DFT results

PBEsol predicts that the band of the Si-O stretch of OH bonded to Si (the lower in wavenumber of 2 such; one mode per cell) at the reacting site after the step O-H* + SiMe2(NMe2)2 → O-SiMe(NMe2)2* + CH4 on α-cristobalite SiO2(101) with a single-silanol density of 4.9 nm⁻² (simulation cell of 1.6 nm²) (remark: the product may have lower forms) has a mean bond distance of the stretching bonds of 1.642 Å.